PBEsol, at the ground state's structure run on La2SiO3S2 (I4/m) finished: Ce(III) 5d level depth below EC (est.) = 0.44 eV
r2SCAN+rVV10 run on Ga10Se13 (R3) finished: total magnetic moment per atom = 0.0 Bohr magnetons per atom
r²SCAN run on La2TeO6 (P212121) finished: surface energy weighted by Wulff facet area fractions = 1.02 J/m^2, Wulff area fraction of the main facet family = 27 %, equilibrium morphology flatness = 1.01, Wulff shape elongation = 1.07, sphericity of the Wulff shape = 0.94, 5 nm particle formation energy = -2.619 eV atom⁻¹
r²SCAN run on TiAgAl (P2/m) finished: largest atomic magnetic moment = 0.76 μ_B, saturation magnetization = 0.00 T, abs((N_↑ − N_↓)/(N_↑ + N_↓)) at EF = 0.00 %, energy by which FM order is favored over the best competing order = -18 meV per magnetic atom